First-principles data

intermetallic MnNiAl (space group P63/mmc, #194) by PBE -> density of states N(E) averaged over approximately E_F ± 0.2 eV 0.647 states/eV per atom, spin polarisation in the vicinity of the Fermi level -43.42 %, max. atomic spin moment m_s 2.960 μB
(1 1 0)-oriented intermetallic HfPdAl surface (space group F-43m, #216), d_slab = 8.7 Å by PBEsol -> density of states N(E) averaged over approximately E_F ± 0.2 eV 1.042 states/eV per atom
(11-20)-oriented WC-type niobium nitride surface (space group P-6m2, #187), d_slab = 5.9 Å by rVV10 -> density of states N(E) averaged over approximately E_F ± 0.2 eV 0.626 states/eV per atom
LiFe2ZnAs2 (space group Pmma), (110) surface, 7.7 Å film by PBE (remark: doubtful) -> density of states N(E) averaged over approximately E_F ± 0.2 eV 0.767 states/eV per atom
tungsten (W), (110)-oriented film, thickness of about 11 Å, with substitution of the outermost W by Ti by PBE -> density of states N(E) averaged over approximately E_F ± 0.2 eV 1.103 states/eV per atom, spin polarisation in the vicinity of the Fermi level 0.63 %, max. atomic spin moment m_s 0.361 μB
In, (110) film, about 13 Å thick, with Ta for the outermost In by r²SCAN -> density of states N(E) averaged over approximately E_F ± 0.2 eV 1.644 states/eV per atom
(0 0 1)-oriented FeB-type titanium monosilicide surface, d_slab = 9.9 Å by PBEsol -> density of states N(E) averaged over approximately E_F ± 0.2 eV 0.844 states/eV per atom
(1 0 0)-oriented intermetallic IrCo2 surface (space group Immm, #71), d_slab = 5.1 Å by revPBE (remark: doubtful) -> density of states N(E) averaged over approximately E_F ± 0.2 eV 2.414 states/eV per atom
niobium tungsten telluride NbWTe4 (space group Cm, #8), two-dimensional (2D) nanosheet, 2L by r²SCAN+rVV10 -> density of states N(E) averaged over approximately E_F ± 0.2 eV 0.468 states/eV per atom
intermetallic PdZn, (101)-oriented film, thickness of about 9 Å, with substitution of the outermost Zn by Mg by PBEsol -> density of states N(E) averaged over approximately E_F ± 0.2 eV 0.323 states/eV per atom
(0 0 1)-oriented tetragonal tungsten disilicide surface (space group I4/mmm, #139), d_slab = 3.9 Å by PBEsol -> density of states N(E) averaged over approximately E_F ± 0.2 eV 1.149 states/eV per atom
CoAuCuIn (space group F-43m), (110) surface, 6.4 Å film by PW91 -> density of states N(E) averaged over approximately E_F ± 0.2 eV 0.842 states/eV per atom
tantalum disulfide (TaS2) (space group R-3m, #166) by PBE -> density of states N(E) averaged over approximately E_F ± 0.2 eV 0.473 states/eV per atom
intermetallic CoTi, (110)-oriented film, ca. 8 Å thick by LDA -> density of states N(E) averaged over approximately E_F ± 0.2 eV 0.882 states/eV per atom
CeNi2As2 (space group I4/mmm) by PBEsol (remark: doubtful) -> density of states N(E) averaged over approximately E_F ± 0.2 eV 1.263 states/eV per atom, spin polarisation in the vicinity of the Fermi level 27.39 %
nickel disilicide (NiSi2) (space group Fm-3m, #225), (1 1 0) facet, d_slab = 9.5 Å by PBEsol -> density of states N(E) averaged over approximately E_F ± 0.2 eV 0.335 states/eV per atom
(0 1 0)-oriented ordered NiGe0.5Si0.5 surface (space group P21/m, #11), d_slab = 5.1 Å by LDA -> density of states N(E) averaged over approximately E_F ± 0.2 eV 0.536 states/eV per atom
titanium platinum silicide TiPtSi2, (010)-oriented film, slab thickness of about 11 Å, indexed in the ordered cell, Si atoms nearest the surface replaced with Ge by PBE -> density of states N(E) averaged over approximately E_F ± 0.2 eV 0.719 states/eV per atom
MoGeSi (space group I4mm), (110) surface, 7.0 Å film by PBEsol -> density of states N(E) averaged over approximately E_F ± 0.2 eV 0.718 states/eV per atom
Sn (space group Fm-3m), (111) surface, 13.7 Å film by LDA -> density of states N(E) averaged over approximately E_F ± 0.2 eV 0.497 states/eV per atom
(1 0 0)-oriented γ-TiCu surface, d_slab = 9.4 Å by LDA -> density of states N(E) averaged over approximately E_F ± 0.2 eV 0.788 states/eV per atom
OsPtO4 (space group Cmmm), (010) surface, 12.9 Å film by PBE -> density of states N(E) averaged over approximately E_F ± 0.2 eV 0.774 states/eV per atom
palladium (Pd) (space group Fm-3m, #225), (1 1 1) facet, d_slab = 9.0 Å by PBEsol -> density of states N(E) averaged over approximately E_F ± 0.2 eV 2.192 states/eV per atom
(0 1 0)-oriented C54 titanium disilicide surface (space group Fddd, #70), d_slab = 10.2 Å by PBE -> density of states N(E) averaged over approximately E_F ± 0.2 eV 0.567 states/eV per atom